Calculated properties

- Sr₂SiPtO₆ (I4/m): DFT (PBEsol) volume 11.0 Å³/atom
- AcLaTl₂Te₃Se (Pm): DFT (PBEsol) volume 36.0 Å³/atom
- Ti₂V₂C₃N (R3̄m): DFT (r2SCAN) volume 9.3 Å³/atom
- YAgSSe (P2₁), at 6 GPa: DFT (PBEsol) volume 20.4 Å³/atom
- VW₄Ge₃ (I4/mcm), -1.5% biaxial strain in the (001) plane: DFT (r2SCAN) volume 14.5 Å³/atom
- Fe₅Co₂ (C2/m), +1.5% uniaxial strain along [010]: EAM (force field) volume 11.5 Å³/atom
- Ga₂CrTeO₈ (Cmmm), +1.2% biaxial strain in the (001) plane: TM volume 10.5 Å³/atom
- TaWN₂ (Imm2): BEEF-vdW volume 10.7 Å³/atom
- Hf₁₅Co (Cmmm): DFT (r2SCAN) volume 21.4 Å³/atom
- PdPt₄ (C2/m): SevenNet-l3i5 (machine-learned potential) volume 15.6 Å³/atom
- Y₂BiO₂ (I4/mmm): rMS-RPBEl volume 20.6 Å³/atom
- PtNi₂Cu₂Al₅ (P4mm): vdW-DF-cx volume 12.8 Å³/atom